DFT results

* SiGe3N4O2 in P1, triclinic: MACE-MPA-0 (machine-learned potential) modulus of rigidity (Hill average) 61.91 GPa, aggregate Young's modulus Y (VRH) 152.6 GPa, maximum phonon frequency at Γ (simulation cell) 915.2 cm-1, Si2N2O–Ge2N2O mixing energy (Cmc21 endmembers as reference) 0.323 meV atom⁻¹, νH 0.233, longitudinal sound speed in the polycrystalline material 6.627 km/s
* InGaPAs (11-20) in R3m, rhombohedral, 6.2 Å film: PET-MAD-S 1.6 (machine-learned potential) surface energy σ 0.73 J/m2
* Si7C in Cm, monoclinic: GFN1-xTB (tight binding) DOS near EF (about ±0.4 eV) 0.116 states/eV per atom, mixing energy relative to Si and C in the C2/m structure 144.9 meV atom⁻¹
* Nb2MoN3 in P-6m2, hexagonal, substitutional sulfur impurity at the nitrogen site (SN) (next to 3 Mo and 3 Nb), 1 in 12: DFT-PBE (remark: doubtful: it includes the strain energy of another functional's geometry) substitution energy E_sub 2.12 eV
* CdMnTe2 (11-20) in P3m1, trigonal, 4.5 Å film: DFT-PBEsol (remark: not the ground state) ionisation energy 4.98 eV
* Cu, (110) film, about 11 Å thick, with Ag for the outermost Cu: DFT-PBEsol electron work function 4.27 eV
* In4GaBi5 in I-4m2, (100) surface, 7.2 Å film: DFT-PBE electron work function 4.14 eV
* MgCaZnO3 in P3m1, trigonal, neutral oxygen vacancy defect (VO) (next to 3 Mg and 1 Zn), 24-atom cell: DFT-PBEsol mean outward NN displacement Δr around the defect -0.033 Å, maximum displacement of a host atom from its unrelaxed position 0.288 Å
* Ga8Te2Se3S3 in P3m1, trigonal, substitutional germanium impurity at the gallium site (GeGa) (site 2 of 8), 1 in 24: DFT (LDA) (remark: doubtful) M_tot per cell 0.001 Bohr magnetons, maximum spin magnetic moment on a single atom 0.000 Bohr magnetons
* NbWSSe3 in P3m1, trigonal: r²SCAN+D3(BJ) (remark: doubtful) DOS near EF (about ±0.4 eV) 0.389 states/eV per atom
* Li2PtF6 (lithium hexafluoroplatinate(IV)) in P42/mnm, tetragonal, (001)-oriented surface, 18.3 Å film: RPBE ionisation energy 6.81 eV
* H4NBr in P-43m, (110) surface, 11.2 Å film: DFT-PBEsol calculated bandgap 3.83 eV